{"formula": "Y3Pd8Sb4", "sg": "Fm-3m", "xc": "DFT (r2SCAN)", "volumetric mass density [g/cm³]": 9.29, "decomposition energy (negative if stable) [meV/atom]": 19, "cohesive energy [eV per atom]": 4.58, "DOS at the Fermi level [per eV per atom]": 0.59}
{"formula": "AgIr₂Te₄", "sg": "P3̄m1", "xc": "r2SCAN+rVV10", "volumetric mass density [g/cm³]": 10.18, "decomposition energy (negative if stable) [meV/atom]": 93, "cohesive energy [eV per atom]": 4.25, "DOS at the Fermi level [per eV per atom]": 0.34}
{"formula": "CsAgCuTaTe4", "sg": "Pma2", "xc": "DFT (r2SCAN)", "volumetric mass density [g/cm³]": 5.32, "decomposition energy (negative if stable) [meV/atom]": 20, "cohesive energy [eV per atom]": 3.62}
{"formula": "LaVO4", "sg": "P21/c", "xc": "r2SCAN+U", "volumetric mass density [g/cm³]": 5.04, "decomposition energy (negative if stable) [meV/atom]": 10}
{"formula": "Al3BC", "sg": "P63/mmc", "xc": "DFT (r2SCAN)", "volumetric mass density [g/cm³]": 2.85, "decomposition energy (negative if stable) [meV/atom]": 8, "cohesive energy [eV per atom]": 5.11}
{"formula": "Be₃AlTi₄N₇", "sg": "P3m1", "xc": "DFT (r2SCAN)", "volumetric mass density [g/cm³]": 4.35, "decomposition energy (negative if stable) [meV/atom]": 57, "cohesive energy [eV per atom]": 6.09, "DOS at the Fermi level [per eV per atom]": 0.23}
{"formula": "Sr3La2O5", "sg": "I4/mmm", "xc": "DFT (r2SCAN)", "volumetric mass density [g/cm³]": 6.02, "decomposition energy (negative if stable) [meV/atom]": 28, "DOS at the Fermi level [per eV per atom]": 0.15}
{"formula": "K₂SrV₄O₁₂", "sg": "P4/nbm", "xc": "DFT (r2SCAN)", "volumetric mass density [g/cm³]": 2.94, "decomposition energy (negative if stable) [meV/atom]": -4, "cohesive energy [eV per atom]": 5.65}
{"formula": "Ca2AsF3", "sg": "P2221", "xc": "DFT (r2SCAN)", "volumetric mass density [g/cm³]": 3.55, "decomposition energy (negative if stable) [meV/atom]": 54, "cohesive energy [eV per atom]": 4.96}
{"formula": "LiThSbO", "sg": "P4/nmm", "xc": "DFT (r2SCAN)", "volumetric mass density [g/cm³]": 7.76, "decomposition energy (negative if stable) [meV/atom]": -26, "cohesive energy [eV per atom]": 5.39}
{"formula": "SiC", "sg": "Pbam", "xc": "DFT (r2SCAN)", "volumetric mass density [g/cm³]": 3.16, "decomposition energy (negative if stable) [meV/atom]": 57, "cohesive energy [eV per atom]": 6.38, "experiment": "SiC (α (hexagonal), P63mc): density 3.21 g/cm³; SiC (β, F-43m): cohesive energy 1227 kJ/mol (0 K, from formation enthalpies)"}
{"formula": "CuMgPt2O6", "sg": "Cmmm", "xc": "r2SCAN+U", "volumetric mass density [g/cm³]": 8.79, "decomposition energy (negative if stable) [meV/atom]": -22}